Calculated properties

L12 ScPt3 [Pm-3m] | DFT (LDA) | net moment 0.00 μB per atom